First-principles data

- AuAlSe2 in P4_2/m, no. 84: GGA-PBEsol (remark: doubtful) mean lattice thermal conductivity at 300 K 1.566 W/(m K), lattice thermal conductivity across the c axis at 300 K 0.792 W/(m K), lattice thermal conductivity along the c axis at 300 K 3.113 W/(m K), mean lattice thermal conductivity at 300 K with a single isotope of each element 1.577 W/(m K)
- FeC2N2SeS in Cm: r²SCAN+rVV10 (remark: not the ground state) volume 17.3 Å³ per atom
- Li2ScGaSe4 in I-4, no. 82: MACE-MPA-0 (machine-learned potential) shear modulus (Hill average) 12.87 GPa, Young's modulus (Hill average) 33.62 GPa, elastic constant C11 38.58 GPa, elastic constant C12 19.89 GPa, elastic constant C13 25.49 GPa, elastic constant C33 44.58 GPa
- In5AlP4As2 in P3m1, no. 156, (0001)-plane biaxial strain: +1.6%: HSE calculated band gap 1.19 eV
- TiAg3Se4 in P-43m: mBEEF density of states within about 0.2 eV of the Fermi level 0.639 states/eV per atom
- MgLuPt2Al2 in P-3m1, no. 164: rev-vdW-DF2 (remark: doubtful: it includes the strain energy of another functional's geometry) energy of formation -0.93 eV per atom
- Ti2PdCoZn2In2 in P-4m2, no. 115: PBEsol+SOC density of states within about 0.2 eV of the Fermi level 0.363 states/eV per atom
- Au2In2Sb in P-3m1, no. 164, uniaxial strain ε = -3% along [11-20]: MS-B86bl calculated band gap 0.00 eV
- YAgS2 in Pmm2, no. 25: r²SCAN density of states within about 0.2 eV of the Fermi level 0.078 states/eV per atom
- Al3P2As in Imm2, no. 44, (001)-plane biaxial strain: -0.8%: DD-r²SCANH calculated band gap 2.29 eV
- Cs2LiTlCl6 in Fm-3m, no. 225, +1.5% biaxial strain in (001), no Poisson relaxation: HISS calculated band gap 3.39 eV
- TiMoSSe3 in P3m1, no. 156: LDA lowest optical phonon at the zone centre (negative if imaginary) 26.07 cm⁻¹
- GaAl4N2P3 in I-4m2: PET-OMat-S (machine-learned potential) (remark: without LO-TO splitting) top optical phonon 577 cm⁻¹
- YIn2S3 in P-3m1, no. 164: WC elastic constant C33 93.92 GPa, elastic constant C44 25.89 GPa, Poisson's ratio (Hill average) 0.298, longitudinal speed of sound in a polycrystal 4.190 km/s, transverse speed of sound in a polycrystal 2.249 km/s, elastic Debye temperature 259.5 K
- TiNb2Si2C5 in P3m1, no. 156: MS-PBEl volume 12.5 Å³ per atom
- RaCd2Bi2 in P-3m1, no. 164: GGA-PBEsol density of states within about 0.2 eV of the Fermi level 0.079 states/eV per atom, shear modulus (Hill average) 5.84 GPa, Young's modulus (Hill average) 16.60 GPa, elastic constant C11 60.48 GPa, elastic constant C12 24.32 GPa, elastic constant C13 23.09 GPa
- SrBe2N2 in I4/mcm, no. 140: PET-OMAD-S (machine-learned potential) lowest optical phonon at the zone centre (negative if imaginary) 124.9 cm⁻¹
- Ga2Ge2O7 in C2/m: GGA-PBEsol energy of formation -1.75 eV per atom
- K2InBiI4Br2 in P1: HSE volume 45.4 Å³ per atom
- CdTa2O6 in Imm2, no. 44: r²SCAN density 8.196 g/cm³, mean distance to the nearest neighbour 1.980 Å, lattice constant a 5.599 Å, lattice constant b 7.662 Å, lattice constant c 5.387 Å, mean distance from the Cd site to its 5 nearest neighbours 2.300 Å
- Hf3VC4 in I4/mmm, no. 139: r²SCAN+SOC density of states within about 0.2 eV of the Fermi level 0.334 states/eV per atom
- SrCuSbF in P4/nmm, no. 129: MS-PBEl calculated band gap 0.00 eV
- In3Ga5P8 in P3m1, no. 156: PET-OMat-S (machine-learned potential) (remark: without LO-TO splitting) top optical phonon 362 cm⁻¹
- SnHgS2 in P-3m1, no. 164: sX-LDA (remark: doubtful: the gap is so narrow that the bands may be crossed or inverted) calculated smallest direct gap 0.654 eV